Simulation summary

- Fe2I2O4Sr3 [I4/mmm, #139]: r2SCAN ρ 5.194 g/cm³, average nearest-neighbour interatomic distance 2.429 Å, lattice parameter a 4.045 Å, c 27.06 Å, mean I-site bond distance (CN = 14) 3.814 Å
- ordered MgAu5Al0.5Ga0.5 [P-4m2, #115]: PBEsol electronic density of states near the Fermi level (within about 0.4 eV) 0.309 states/eV per atom
- Ru3As [Pm-3n]: MS-PBEl cell volume per atom 14.1 Å^3/atom
- BiHfKO6Ti [F-43m, #216]: MACE-MPA-0 (machine-learned potential) cell volume per atom 13.0 Å^3/atom
- Ag3AsO3 [R3c, #161], (0001) in-plane biaxial strain of +0.75%: HSE06 computed minimum direct energy gap 3.201 eV
- Ge2Sn2TeSSe2 [Cm]: r2SCAN+rVV10 lattice parameter a 14.44 Å, length of lattice vector b 4.056 Å, c 8.809 Å, ρ 5.540 g/cm³, average nearest-neighbour interatomic distance 2.631 Å, lattice angle β of the conventional cell 125.5 °
- C4Cu4Lu3Y [Cmmm, #65]: PBEsol bulk modulus B 132 GPa
- AgAuNi6 [P4/mmm, #123], spin polarisation off: HSE06 electronic density of states near the Fermi level (within about 0.2 eV) 0.903 states/eV per atom, energy with respect to the ferromagnetically initialized state 408.1 meV per Ni atom
- ScPt5As [P4/mmm], on the lattice of ScPt5P: HISS computed energy gap 0.00 eV
- BaCuMg [P4/nmm, #129], (001) in-plane biaxial strain of +2%: r2SCAN (remark: doubtful) ΔE vs. the undeformed cell 2.228 meV atom⁻¹
- LiLuNiPb [F-43m]: r2SCAN average electron effective mass 0.62 m0
- Sc5Bi4Se [I4/mmm]: SevenNet-0 (machine-learned potential) heat of formation -0.89 eV/atom